DFT results

1. CoNb6Pt [Pm-3]: PET-OMat-S (machine-learned potential) lowest optical phonon at the zone centre (negative if imaginary) 117.0 cm⁻¹
2. Al2Mo [I4/mmm]: HSE06 lowest optical phonon at the zone centre (negative if imaginary) 233.2 cm⁻¹